When the (100) surface of MgAg2GeS4 in I-4 (5.6 Å film) is calculated with HISS, the conduction band minimum below the vacuum level is 3.36 eV. We ran r²SCAN+D3(BJ) on Sn2PtSe2S4 in Cm, #8 and found that its E_form is -0.52 eV per atom. We ran DFT-PBEsol on Bi3Se3O in P63/m and found that its calculated bandgap is 0.00 eV. When Li substituting for Ti (3-fold site) in TiO in P-62m (1 in 18) is calculated with DFT-r2SCAN, the a-axis length is 4.980 Å, the c lattice constant is 2.854 Å, the average distance from the impurity site to the 3 nearest atoms is 1.935 Å and the lattice volume change on a per-atom basis is -0.405 %. When Sr2GeO4 in P21/c is calculated with DFT-HSE06, the calculated widest DOS gap near the Fermi level EF is 5.500 eV and the calculated E_LUMO − E_HOMO is 5.500 eV. We ran r²SCAN+rVV10 on Pd6Ag5Bi in Cmmm, #65 and found that its average DOS within approximately ±0.4 eV of the Fermi level is 0.305 states/eV per atom. We ran PET-MAD-S 1.6 (machine-learned potential) on the (010) surface plane of YSc5S6 in C2/m, #12 (5.5 Å thick) and found that its γ_surf is 1.20 J/m^2. We ran DFT-PBEsol on the (11-20) surface plane of BaMg2Zn2Ge2 in R-3m, #166 (8.9 Å thick) (remark: doubtful) and found that its average DOS within approximately ±0.2 eV of the Fermi level is 0.469 states/eV per atom.